First-principles data

Q: What does r2SCAN give for C2CuNb4 in P63/mmc, No. 194?
A: The formation energy is -0.38 eV/atom.

Q: What does r2SCAN+rVV10 give for B4Co4La7LiNaZn4 in I4mm, No. 107?
A: The shear modulus is 30 GPa and the Young's modulus is 74 GPa.